First-principles data

With BEEF-vdW, we obtain for TaW7 in Im-3m a mass density of 18.64 g/cm³, a ΔE vs. competing phases of 1 meV/atom and a D(EF) of 0.40 per eV per atom.

Calculations on Co8Rh15WS32 in R-3m with hybrid DFT (HSE06) yield a calculated band gap of 0.55 eV.